HSE06+BSE run on KPS2 [P-3m1, No. 164] finished: 50th-percentile optical transition energy = 3.150 eV
LAK run on Pb6SiO8 [F-43m], on the lattice of Sn6SiO8 finished: 50th-percentile optical transition energy = 5.822 eV
HSE06+BSE run on YAsO2F2 [P-4m2, No. 115] finished: 50th-percentile optical transition energy = 5.624 eV
mTASK run on LiO [P4_2/mnm, No. 136] finished: 50th-percentile optical transition energy = 12.91 eV
GAM run on CuAlO2 [R-3m] finished: 50th-percentile optical transition energy = 6.044 eV
HSE06+BSE run on RbAuO2 [C2/m, No. 12], on the lattice of KAuO2 finished: 50th-percentile optical transition energy = 7.460 eV
GGA-PBEsol run on NaGaO2 [R-3m, No. 166] finished: 50th-percentile optical transition energy = 6.955 eV
GGA-PBEsol run on NaNbO3 [P4mm] finished: 50th-percentile optical transition energy = 5.401 eV
r²SCAN run on SrMg2Sb2 [I4/mmm], on the lattice of SrMg2Bi2 finished: 50th-percentile optical transition energy = 3.408 eV
HSE run on Sc3RbCu2O6 [C2/m, No. 12] finished: 50th-percentile optical transition energy = 8.965 eV
LDA run on GaBiTe2 [R-3m] finished: 50th-percentile optical transition energy = 1.258 eV
TASK run on CsRbHgTe [F-43m, No. 216] finished: 50th-percentile optical transition energy = 6.689 eV